GGA-PBEsol predicts that the (0001) facet of Co2 Fe1 (space group P-3m1) (d_slab = 12.3 Å) has a work function Φ of 4.8 eV.

RPBE gives the (010) facet of Mg1 Si1 (space group P-1) (d_slab = 11.5 Å) a work function Φ of 3.1 eV.

GGA-PBEsol predicts that the (010) surface of WMoO5 (space group Amm2) (5.6 Å film) has a work function Φ of 3.6 eV.

r²SCAN gives the (001) facet of Fe1 Ni1 (space group C2/m) (d_slab = 8.5 Å) a work function Φ of 4.1 eV.

r²SCAN gives the (100) facet of Cu2 O3 Sr1 (space group Pmmn) (d_slab = 9.9 Å) a work function Φ of 4.2 eV.

DFT-LDA gives the (001) surface of FeB-type MnB (space group Pnma) (4.1 Å film) (remark: doubtful) a work function Φ of 4.9 eV.

GGA-PBEsol predicts that the (11-20) facet of L11 CoPt (d_slab = 6.7 Å) has a work function Φ of 4.9 eV.

DFT-LDA gives the (001) facet of Co1 Fe1 (space group Imma) (d_slab = 7.9 Å) a work function Φ of 4.9 eV.

DFT-LDA gives the (110) facet of CsCl-type HfRu (d_slab = 11.3 Å) a work function Φ of 4.6 eV.

GGA-PBE predicts that the (100) facet of Pb3 Sr2 (space group P4/mbm) (d_slab = 12.6 Å) has a work function Φ of 3.1 eV.

PBE+D4 predicts that the (11-20) surface of EuGe2-type CaSi2 (space group P-3m1) (7.8 Å film) has a work function Φ of 4.1 eV.

Experiment gives NiSi (Pnma) a work function of 4.84 eV. r²SCAN gives the (001) facet of B20 nickel monosilicide (space group P2_13) (d_slab = 8.9 Å) a work function Φ of 4.8 eV.

GGA-PBE predicts that the (10-10) facet of ordered Hf0.5Zr0.5C (space group R-3m) (d_slab = 5.7 Å) has a work function Φ of 3.6 eV.

DFT-LDA predicts that the (110) surface of RuNiAl2 (space group P4/mmm) (4.2 Å film) has a work function Φ of 5.0 eV.

GGA-PBE gives the (10-10) surface of L11 PtCu (space group R-3m) (6.3 Å film) a work function Φ of 5.2 eV.

GGA-PBEsol gives the (111) facet of Cu3Au-type Pt3Zn (d_slab = 6.7 Å) a work function Φ of 5.3 eV.

GGA-PBE gives the (010) facet of Co2 Fe1 Mn1 (space group Imm2) (d_slab = 6.0 Å) a work function Φ of 4.5 eV.

GGA-PBEsol predicts that the (100) facet of Mg1 Pb1 (space group C2/m) (d_slab = 21.9 Å) has a work function Φ of 3.8 eV.

rev-vdW-DF2 gives a freestanding sheet of iron dichloride (space group R-3m) (1-layer) a work function Φ of 5.7 eV.

DFT-LDA gives the (110) facet of Cu3 Fe1 (space group P4/mmm) (d_slab = 5.4 Å) a work function Φ of 4.5 eV.

WC predicts that a (001) slab of C3 Hf1 Ta2 (approx. thickness: 10 Å, orientation: {110} (parent cubic basis), substitution: W for outermost Ta) has a work function Φ of 4.8 eV.

PBE+D3(BJ) predicts that a freestanding sheet of Hf1 S2 Se2 Ta1 (space group P2/m) (2-layer) has a work function Φ of 5.0 eV.

In experiments on V (bcc, Im-3m), the work function is 4.3 eV (photoelectric emission). r²SCAN predicts that the (110) facet of body-centered cubic vanadium metal (d_slab = 8.4 Å) has a work function Φ of 4.9 eV.

TPSS gives the (100) facet of Sc1 Si2 V1 (space group Pmn2_1) (d_slab = 3.6 Å) a work function Φ of 4.1 eV.

r²SCAN gives the (100) facet of Co1 Ru1 Si2 V2 (space group Pmn2_1) (d_slab = 3.7 Å) a work function Φ of 4.7 eV.

GGA-PBEsol predicts that the (11-20) facet of ordered NiP0.5As0.5 (space group P-6m2) (d_slab = 7.0 Å) has a work function Φ of 5.0 eV.

GGA-PBEsol gives the (111) facet of L12 Fe3Pt (space group Pm-3m) (d_slab = 6.4 Å) a work function Φ of 5.0 eV.

GGA-PBE predicts that the (11-20) facet of Cd1 I1 Mn1 P1 (space group P3m1) (d_slab = 7.8 Å) (remark: doubtful: the cells may differ in a second way, such as a distortion that only some of them made, so their differences needn't come from the stated change) has a work function Φ of 4.7 eV.

rev-vdW-DF2 gives a sheet of Ta2PdSe6 (space group C2/m) (2 layers) a work function Φ of 5.3 eV.

PBE+D3(BJ) predicts that a freestanding sheet of S1 Se3 Sn1 Ti1 (space group Cm) (3-layer) (remark: doubtful) has a work function Φ of 5.7 eV.

PBE+D3(BJ) predicts that a freestanding sheet of S2 Se3 Sn3 Te1 (space group Cm) (1-layer) has a work function Φ of 5.2 eV.

As measured, WSi2 (I4/mmm) has a work function of 4.62 eV. GGA-PBEsol gives the (001) facet of C11b tungsten silicide (d_slab = 7.9 Å) a work function Φ of 4.6 eV.